First-principles data

monoclinic ZrSn₄GeS₁₂ in C2/m by vdW-DF (remark: doubtful: it includes the strain energy of another functional's geometry) → formation energy referenced to the P3̄m1 phases of Sn₂GeS₆ and Sn₂ZrS₆ 21.62 meV/atom